Computed values

orthorhombic VIr by r²SCAN => first-shell Ir bond distance (max.) 2.915 angstrom